{"formula": "strontium hexaferrite (Fe₁₂O₁₉Sr)", "case": "(101̄0) face", "xc": "r2SCAN+U", "adsorption energy of H [eV]": -1.95}